Simulation summary

At the HSE06 hybrid DFT level, the Cl₂Cs₂F₄Se(101) surface (space group I4/m) (17.4 Å thick layer) shows a calculated bandgap energy of 4.00 eV.
At the SG4 level, the (11-20) surface of MgCd2STe2 (space group P3m1) (8.8 Å film) shows an electron affinity χ of 3.81 eV.
According to rev-vdW-DF2, Na substituting for Nb (site 2 of 2) in NbSe2 (space group P63/mmc) (1 in 12) has a substitutional energy of 2.87 eV.
According to MACE-MPA-0+D3(BJ) (machine-learned potential), neutral In_{As} (site 1 of 5) in Al₂As₅In₄Sb (space group P3m1) (36-atom simulation cell, with respect to the elemental phases) has an E_f of 1.98 eV.
According to r2SCAN meta-GGA, the AgSbSe(010) surface (space group Pnma) (6.4 Å thick layer) has a mean nearest-neighbor separation of 2.553 Å, a vertical distance between the film's topmost and bottommost nuclei of 4.678 Å and a separation of the closest pair of atoms of 2.518 Å.
According to SevenNet-l3i5 (machine-learned potential), Li3TaO4 (space group C2/m) has an enthalpy of formation of -2.45 eV/atom.
According to DFT (PBEsol), Mg2LaPt (space group Cmcm) has a transverse wave speed cT in a polycrystalline solid of 2.123 km s⁻¹ and an elastic Debye temperature θD of 248.7 K.
According to HSE06 hybrid DFT, a neutral Pd interstitial in TiPd5Si (space group P4/mmm) (28-atom cell) has a DOS near EF (about ±0.4 eV) of 0.209 states/eV per atom.
According to HSE06 hybrid DFT, Bi₂CuIn₂ (space group C2/c) (remark: doubtful) has a DOS near EF (about ±0.4 eV) of 0.327 states/eV per atom.
According to SevenNet-0 (machine-learned potential), SnSi2Ge3 (space group Cmc21) has a wavenumber of the lowest-lying optical phonon at the Brillouin zone centre (negative if imaginary) of 42.68 1/cm.
According to SevenNet-0 (machine-learned potential), BaCaO₄Sr₂ (space group P4/mmm) has an isotropic shear modulus μ (Hill approximation) of 43.82 GPa, a Young's modulus (Voigt–Reuss–Hill average) of 111.7 GPa, a highest Γ-point phonon frequency of the simulation cell of 318.9 1/cm, a VRH Poisson's ratio of 0.275, an isotropic aggregate VP of 5.444 km s⁻¹ and a transverse wave speed cT in a polycrystalline solid of 3.034 km s⁻¹.
According to MACE-MPA-0 (machine-learned potential), Cu₂HfPt₂Zr₇ (space group Cm) has a transverse wave speed cT in a polycrystalline solid of 2.405 km s⁻¹ and an elastic Debye temperature θD of 297.4 K.
At the MACE-MPA-0 (machine-learned potential) level, AsAuC₂Mn₄ (space group P6̄m2) shows a wavenumber of the lowest-lying optical phonon at the Brillouin zone centre (negative if imaginary) of 31.62 1/cm.
At the CHGNet 0.3.0 (machine-learned potential) level, LiUO3 (space group R3c) shows an average volume per atom of 13.1 Å³/atom.
At the PBEsol+DMFT level, the NiPd₂Te₆(101̄0) surface (space group P3̄1m) (6.0 Å thick layer) shows a maximum dynamically screened moment of a d shell in the paramagnetic state of 0.048 μB, a largest instantaneous d-shell magnetic moment of 1.025 μB and a quasiparticle mass enhancement factor m*/mb of 1.038.
At the SevenNet-l3i5 (machine-learned potential) level, C substituting for O (next to 1 Ir) in Ba2IrO4 (space group I4/mmm) (1 in 20) shows a substitutional energy of 5.40 eV.
At the MACE-MPA-0 (machine-learned potential) level, Ag₂Cl₆InNa (space group R3) shows an enthalpy of formation of -1.10 eV/atom.
At the DFT (PBEsol) level, neutral V_{Si} in BaGa₃Si (space group I4mm) (calculated in a cell of 45 atoms) shows a DOS near EF (about ±0.4 eV) of 0.302 states/eV per atom.
According to HSE06 hybrid DFT, the GeSbY₂(001) surface (space group Cmcm) (4.1 Å thick layer) has an IP of 3.62 eV.
At the DFT (PBEsol) level, AgLiCdSiS4 (space group I-4) shows a median optical transition energy of 5.832 eV.
At the HSE06 hybrid DFT level, the (100) surface of Ag2In2Sn (space group P4/mbm) (8.2 Å film) (remark: doubtful: it includes the strain energy of another functional's geometry) shows a surface energy γ of 0.53 J m-2.
At the DFT-LDA level, S_{P} (site 2 of 4) in a sheet of silicon diphosphide (site fraction 1/32) (remark: doubtful) shows an electron work function of 4.33 eV.
According to r2SCAN-L, neutral Zr_{Sb} (5-fold site) in PdSb₃Zr₂ (space group P4̄m2) (calculated in a cell of 24 atoms) has a DOS near EF (about ±0.4 eV) of 0.613 states/eV per atom.
According to HISS, the half-Heusler RuSbV(110) surface (8.4 Å thick layer) has a calculated direct band gap of 1.135 eV.